Cu3Al (001)/WO3 (001); r2SCAN+rVV10; minimum interfacial distance: 1.76 Å; potential step due to the interface dipole: -1.48 eV
P6/mmm NbB2(11-20) on I222 Ag2BaSnS4(010); r2SCAN+rVV10; minimum interfacial distance: 1.83 Å; potential step due to the interface dipole: -0.26 eV
Zr3AlN (001)/ScPO4 (100); r2SCAN+rVV10; minimum interfacial distance: 2.13 Å; potential step due to the interface dipole: -0.15 eV
CoAsS (010)/MgAl2O4 (100); r2SCAN+rVV10; minimum interfacial distance: 1.94 Å
Fe2B (001)/RuGe (100); r2SCAN+rVV10; minimum interfacial distance: 2.14 Å; potential step due to the interface dipole: 0.64 eV
YAg (111)/rhombohedral Ga2O3 (0001); r2SCAN+rVV10; minimum interfacial distance: 2.30 Å; potential step due to the interface dipole: -1.19 eV
TiC (100)/Sr4P2O (001); r2SCAN+rVV10; minimum interfacial distance: 2.83 Å; potential step due to the interface dipole: 1.36 eV
ZrN (100)/Ge (100); r2SCAN+rVV10; minimum interfacial distance: 2.81 Å; potential step due to the interface dipole: -2.58 eV